Crystal; Symmetry; System; Functional; Calculated bandgap energy [eV]
CuAlOSe; P4/nmm, No. 129; external pressure of 1 GPa; HSE03; 0.0